DFT results

Crystal, Symmetry, Case, Functional, Remark, Result
the reaction Rh(Me-amd)(CO)2* → Rh(CH3NC(CH3)NCH2)(CO)2* + H* on Rh(111) precovered with 5.1 C2H5 per nm², -, "1.57 nm² cell, Me-amd: N,N'-dimethylacetamidinate", r2SCAN+rVV10//rev-vdW-DF2, the same calculation in rev-vdW-DF2 missed its lab check on clean surfaces' barriers; the slab's lower magnetic state isn't used, difference in gas-referenced transition-state energy between the covered and clean surfaces (covered − clean) 2.22 eV
gas-phase protolysis Sc(Me-amd)3 + CH3OH → Sc(Me-amd)2(CH3O) + HMe-amd, -, "HMe-amd: N,N'-dimethylacetamidine, Me-amd: N,N'-dimethylacetamidinate", ωB97X-D3(BJ), -, activation entropy ΔS‡ at 298 K and 1 bar for the singlet pathway from isolated reactants -200.6 J/(mol K); ZPVE term in the enthalpy barrier for the singlet channel with respect to infinitely separated reactants 5.0 kJ/mol
Ru2Al3, I4/mmm, "dissolved Mo, rich limits set by the pure elements or spontaneous vacancies, ignoring other compounds", PBEsol on r2SCAN geometries, the same calculation in r2SCAN missed its lab check, "equilibrium activation energy for diffusion by the Al vacancy mechanism, relative to its most stable site (Ru-rich limit) 2.84 eV; Al-rich equilibrium activation enthalpy of diffusion via V_Al, with its most stable site as the zero of energy 4.91 eV"
isolated Al adatom on Cu(110) under 3% biaxial tensile strain, -, -, r2SCAN+rVV10, -, "d_min(adatom–Cu) at the saddle point of the lowest-energy hopping path 2.32 Å; adatom z coordinate at the saddle point of the easiest hop, with the clean surface's topmost atom at z = 0 1.06 Å; Bader charge in the transition state (TS) of the easiest hop 1.11 e; abs(μ_spin) on the adatom (Hirshfeld, easiest-hop saddle) 0.00 Bohr magnetons"
α-aluminum(III) oxide, R-3c, "aluminum-site hafnium neighboring an oxygen vacancy (Hf_{Al}–V_{O}), ground-state structure at each charge state q", HSE06, the supercell may bias an open shell's anisotropy; not checked against measurements, "biaxial strain coefficient of the formation energy, (001) plane, tensile strain positive, charge state q = 0 -202 meV/%; rate of change of the formation energy with uniaxial-stress tensile strain along [100], q = 0, lowest value over orientations -89 meV/%; dE_f/dε for uniaxial stress ∥ [100] (ε > 0 in tension, q = 0, max. over orientations) -34 meV/%"
one Cd atom on free-standing monolayer 1H-WSe2 with a vacancy of one W and three of its Se neighbours (cut from the upper face), -, -, rev-vdW-DF2 on r2SCAN+rVV10 geometries, the same calculation in r2SCAN+rVV10 missed its lab check, "E_b at the lowest-energy site, relative to the free atom (positive = bound) 0.82 eV; penetration transition-state energy vs. free atom -0.35 eV; most favourable site energy, adatom on the perfect sheet taken as zero -0.66 eV; energy at the through-sheet saddle point with respect to an adatom on the defect-free sheet -0.19 eV"
Ta, Im-3m, "Ti migration by the vacancy mechanism, path: the lowest for long-range travel, on Ta's site, paired with a vacancy of Ta", RPBE, -, diffusion energy barrier 0.75 eV
silicon-rich hydrogenated amorphous silicon nitride (SiN:H) with 13% H (modelled as Si52N56H16), -, "reaction Si-H + NH3 → Si-NH2 + H2 of one molecule with one Si-H bond, at one 1.49 Å bond picked for a low product, with the attacked Si bonded to 1 H, 2 N and 1 Si, and the leaving H to 1 Si, before the molecule comes", r2SCAN+rVV10, the glass is a bond-switching model, Bader charge on the attacked Si atom 2.19 e; net Bader charge on the departing H -0.65 e
a-InGaZnO (In:Ga:Zn = 1:1:2), -, "O atom (bonded to 1 In, 1 Ga and 2 Zn; 2.99 Å from the defect) at interstitial H (charge +1; as a hydroxyl; nearest metals Zn at 2.4 Å, Zn at 2.4 Å, Zn at 2.5 Å, In at 2.7 Å and Zn at 2.8 Å)", r2SCAN, "not checked against measurements; a learned potential made the glass; includes a lasting rearrangement of the glass; without the cell's charged background, about 0.2 eV higher per unit of positive charge; with the core hole its sign may differ", "ΔE_B(O 1s, initial state) with respect to the pristine-film O average 0.64 eV; initial-state chemical shift of the O 1s XPS binding energy from the same atom's defect-free value -0.04 eV"
the transition state of the gas-phase ligand exchange Rh(acac)(cod) + BCl3 → Rh(cod)Cl + BCl2OC(CH3)(CHC(CH3)(O)), -, "singlet path, step 1 of 2; acac: acetylacetonate, cod: 1,5-cyclooctadiene", ωB97X-D3(BJ), -, magnitude of ν_imag 208 cm⁻¹; net charge of the first reactant fragment from Hirshfeld population analysis 0.08 e
Si–Si bond oxidation by ClO⁻ in water at a SiHF-Si edge site of the H-capped Si10 cage cluster modeling Si(100), -, "3 additional explicit water molecules, 1 M etchant, single-step oxidation, alternative to the lowest pathway found", ωB97M-V/SMD//B3LYP-D4, "this method missed its lab check; only the oxidant's O transfer was searched, and its Cl transfer may be much faster", Gibbs energy of activation at 25 °C taken as the largest increase from the reactants or any preceding minimum 36.8 kJ/mol
"SiO2(101) (α-cristobalite, OSiMe3: 2.4 nm⁻², OH: 2.4 nm⁻²)", -, "C atom (in a molecule with no bond to the surface; bonded to 3 H and C; one of 3 alike) of intact adsorbed tBuCOOH, areal coverage of 0.61 per square nanometer", PBEsol ΔSCF on r2SCAN+rVV10 geometries, "its lab check passed, but had no case like this; one of several forms of this termination; at best metastable, as a reacted form is lower", "C 1s core-level binding energy (CLBE, from the surface's pre-adsorption vacuum level, aligned to one measured peak) 289.82 eV"
fivefold site of FeF3(01-12), -, "top Fe atom (originally bonded to 5 F) carrying 3 acac (the surface has 3 F fewer), 1.33 nm² surface cell", r2SCAN+rVV10, a state may be metastable; crowded by its periodic images, QTAIM charge of the Fe atom 2.02 e; net Bader charge of all ligands -1.49 e; displacement of the Fe atom away from the surface 0.51 Å; shortest Fe–surface bond length 1.89 Å; residual coordination number of the Fe atom to the surface 3
unbroken Si-O bond near the SiO2-on-Si(001) interface, -, "0.7 Å into the amorphous SiO2 from interface 1, total charge 0, reaction: Si-O + NH3 → Si-NH2 + H-O", r2SCAN + transition-state theory with a kT/h prefactor, "one path at one site in one model; the bonds that change differ from those named; more than one step, with one saddle converged; not checked against measurements", log10 of the ZPE-corrected forward rate constant in s⁻¹ at 125 °C -16.6; log10 of the ZPE-corrected forward rate constant in s⁻¹ at 400 °C -4.3; decadic logarithm of the ZPVE-corrected rate constant of the reverse reaction in s⁻¹ at 125 °C 4.5; decadic logarithm of the ZPVE-corrected rate constant of the reverse reaction in s⁻¹ at 400 °C 8.1
baddeleyite (zirconium(IV) oxide), -, "zirconium-site lanthanum neighboring hydrogen in an interstitial position (La_{Zr}–H_{i}), charge +1, spin 1/2, about C1 symmetry, nucleus: Zr with 7 O at 2.03 to 2.32 Å, 3.95 Å from the atom with the most spin", HSE06, "a lower, rearranged state exists; the isotropic part is numerically unsure by about 3 MHz; the isotropic part lacks core polarization", ⁹¹Zr Fermi contact term A_iso -7.51 MHz
non-crystalline Ga-Zn oxide of metal composition Ga:Zn = 5:1, -, "O atom (bonded to 3 Ga; 3.77 Å from the defect) at interstitial H (charge -1; as a hydroxyl; nearest metals Ga at 2.5 Å, Ga at 2.8 Å, Ga at 2.8 Å, Ga at 2.8 Å and Zn at 3.2 Å)", r2SCAN, such values missed their lab check; a learned potential made the glass; metals trap two of the electrons, C_Q (e²qQ/h) of ¹⁷O 5.37 MHz; electric field gradient asymmetry parameter 0.29
"Al(C2H5)I2* → AlI2* + C2H5* on the Al/Cu-terminated η2-CuAl(001) surface, indexed with b < c < a", -, -, rev-vdW-DF2, this method puts whole depositions too far uphill, reaction energy with each species adsorbed separately 0.09 eV
"transfer of one hydrogen atom from (CH3)2NNH2* to the surface, leaving CH3N(CH2)NH2*, on Ir(111) initially covered with 1.9 Cp rings/nm²", -, surface cell area 1.61 nm², optB88-vdW//rev-vdW-DF2, the same calculation in rev-vdW-DF2 missed its lab check on clean surfaces' barriers; the layer has a lower arrangement that the search missed; any barrier to entering the layer is left out, energy of the activated complex relative to the reactant in the gas phase -0.53 eV
isolated Zr atom on substrate-free 1T-SnS2 single layer with a cross-layer S vacancy pair on nearest-neighbour top and bottom sites, -, -, RPBE on r2SCAN+rVV10 geometries, the same calculation in r2SCAN+rVV10 missed its lab check, penetration transition-state energy vs. free atom -5.53 eV; energy at the through-sheet saddle point with respect to an adatom on the defect-free sheet 0.44 eV
non-crystalline In-Ga oxide of metal composition In:Ga = 2:1, -, "O atom (bonded to 2 In and 1 Ga; 3.99 Å from the defect) at an O vacancy holding one H (charge +1; as H on metal; the missing O was bonded to 4 In; nearest metals In at 2.2 Å, In at 2.2 Å, In at 2.5 Å, In at 2.6 Å and Ga at 3.6 Å)", r2SCAN, such values missed their lab check; a learned potential made the glass, C_Q (e²qQ/h) of ¹⁷O 5.77 MHz; electric field gradient asymmetry parameter 0.40
Zn2SiO4 with an amorphous structure, -, "reaction Zn-O + HCl → Zn-Cl + H-O of one molecule with one Zn-O bond, single 1.92 Å Zn–O bond, a low-TS, low-product choice, attacked Zn linked to 4 O, leaving O linked to 1 Si and 2 Zn at angles of 94° and 153° to the bond", PBE0-D3(BJ) on r2SCAN+rVV10 geometries, a learned potential made the glass; the molecule splits at another bond first; the attacked bond doesn't fully break, theoretical Γ-point band gap of the product supercell 4.89 eV
4H-carborundum, P63mc, "silicon-site magnesium neighboring silicon-site titanium (Mg_{Si}–Ti_{Si}), 4H polytype, charge -1, spin 1/2, on the quasi-cubic site of Si and the quasi-cubic site of Si, about C1 symmetry, nucleus: Mg with 4 C at 2.07 to 2.18 Å, part of the defect, 2.18 Å from the atom with the most spin", r2SCAN on HSE06 geometries, -, ²⁵Mg NQCC 14.6 MHz; Voronoi spin population of the atom 0.050 electrons
Mo(NH3)(PF3)3* → Mo(NH2)(PF3)3* + H* on the Mo/N-terminated β-Mo2N(001) surface, -, -, optB88-vdW//rev-vdW-DF2, "the same calculation in rev-vdW-DF2 missed its lab check; only an estimate, as no saddle converged", E_a from the adsorbed reactant 0.56 eV
regular Si-Si bond near the Si4O5N2/Si(001) interface, -, "1.0 Å into the Si from interface 1, total charge 0, reaction: Si-Si + H2S → Si-SH + H-Si", HSE06 + transition-state theory with a kT/h prefactor, one path at one site in one model; not checked against measurements, log10 of the ZPE-corrected forward rate constant in s⁻¹ at 125 °C -8.6; log10 of the ZPE-corrected forward rate constant in s⁻¹ at 400 °C 0.4; decadic logarithm of the ZPVE-corrected rate constant of the reverse reaction in s⁻¹ at 125 °C 0.0; decadic logarithm of the ZPVE-corrected rate constant of the reverse reaction in s⁻¹ at 400 °C 5.5
"NH2/NH-terminated β-Si3N4(0001) (6.0 and 6.0 nm⁻², respectively)", -, "reaction N-H* + GeMe4 → N-GeMe3* + CH4 (first ligand exchange), 1.50 nm² supercell", transition-state theory on HSE06-D3(BJ)//r2SCAN+rVV10 with a ωB97M-V cluster correction, r2SCAN+rVV10 missed its lab check on barriers, log10 of the first-order rate constant in s⁻¹ for barrier crossing from the adsorbed state at 100 °C -21.3; log10 of the first-order rate constant in s⁻¹ for barrier crossing from the adsorbed state at 200 °C -14.2; log10 of the first-order rate constant in s⁻¹ for barrier crossing from the adsorbed state at 300 °C -9.6; log10 of the first-order rate constant in s⁻¹ for barrier crossing from the adsorbed state at 400 °C -6.4
luzonite-type Ga3AlAs4, -, "nitrogen in an interstitial position (N_{i}), ordered alloy, chemical potentials referenced to the elemental phases", HSE06, a lower state may be missing; not checked against measurements, formation energy with the Fermi level at midgap 2.52 eV; favoured charge state with the Fermi energy at the middle of the band gap -1 e; defect formation energy of the +1 charge state for E_F at the valence band edge 2.48 eV; defect formation energy of the 0 charge state for E_F at the valence band edge 2.55 eV; defect formation energy of the -1 charge state for E_F at the valence band edge 3.36 eV
fragmentation of surface-bound Al(CH3)2Cl into surface-bound Al(CH3)Cl and CH3 on aluminum-terminated Al3Ti(110) with 17.1 predeposited aluminum atoms per square nanometer, -, surface cell area 1.4 nm², harmonic transition-state theory on optB88-vdW//rev-vdW-DF2, "the same calculation in rev-vdW-DF2 missed its lab check on clean surfaces' barriers; the barrier may be too high, as the path starts above the reactants' lowest state; may be too fast, as any rise to the separated fragments isn't counted", log10 of the rate constant of the forward reaction in s⁻¹ at 200 °C 7.2; log10 of the rate constant of the forward reaction in s⁻¹ at 300 °C 8.1; log10 of the rate constant of the forward reaction in s⁻¹ at 400 °C 8.7; base-10 logarithm of the reactive sticking coefficient at 300 °C -0.4
interstitial oxygen in amorphous indium zinc oxide (In:Zn = 5:1), -, "site where the 0 charge state forms a peroxide anion, one O coordinated to three In at 2.19, 2.20 and 2.64 Å, the other to two In at 2.13 and 2.29 Å", HSE06 (relaxed in HSE06), "a learned potential made the glass; not checked against measurements, and a related check on crystals missed; the RPA puts such levels lower in energy; one site in one model; includes a lasting rearrangement of the glass", (2-/0) level's depth below the conduction band minimum 0.59 eV
amorphous Ga-Zn oxide (Ga:Zn = 1:1), -, "Zn atom (bonded to 4 O; 3.41 Å from the defect) at an O vacancy holding two H (charge +2; as one H on metal and a hydroxyl; the missing O was bonded to 2 Ga and 1 Zn; nearest metals Ga at 1.7 Å, Ga at 1.9 Å, Zn at 2.3 Å, Zn at 2.7 Å and Ga at 3.4 Å)", r2SCAN, such values missed their lab check; a learned potential made the glass, ⁶⁷Zn NQCC (C_Q) -29.4 MHz; electric field gradient asymmetry parameter 0.83
zinc-blende InP, F-43m, "Be on In's site next to P on In's site, charge +1, Cs symmetry, local vibrational mode: the highest of 14 found about its light atoms", r2SCAN, further local modes may be missing; the cell may be too small, fraction of the mode's kinetic energy localized on the defect's Be atom 0.83; higher of the kinetic energy distribution (KED) fractions for the 2 phosphorus atoms 2.22 Å from the defect's beryllium 0.08; lesser of the fractional contributions to the mode kinetic energy from the 2 P neighbours 2.22 Å away from the Be of the defect 0.08; angle between ⟨110⟩ and the displacement of the defect Be atom 0 °
clean β-Ga2O3(010) slab, -, "surface Ga atom (bonded to 3 O, and to Cl of the adsorbate; 0.3 Å below the adsorbate-free surface's top heavy atom; one of 5 alike) beside reacted TaCl5 (split into Cl4Ta (on Ga and O) and Cl (on Ga)), areal coverage of 0.73 per square nanometer", PBEsol ΔSCF on r2SCAN+rVV10 geometries, "its lab check passed, but had no case like this; the surface is metastable, as it has a lower form; other products may be lower", Ga 2p3/2 relative binding energy (substrate line set to zero) 0.24 eV
hexagonal lanthanum sesquioxide, P-3m1, "lanthanum-site yttrium (Y_{La}), charge -1, spin 1/2, about Cs symmetry, nucleus: La with 7 O at 2.37 to 2.90 Å, 3.73 Å from the atom with the most spin, mean of 2 alike", HSE06, "hardly checked against measurements for such a metal; the defect's images may have set the spin's place; the orbital term is left out, and may be large; the isotropic part lacks core polarization", isotropic part of the ¹³⁹La hyperfine tensor -10.9 MHz; anisotropic ¹³⁹La hyperfine coupling constant b (A∥ = a + 2b) 3.81 MHz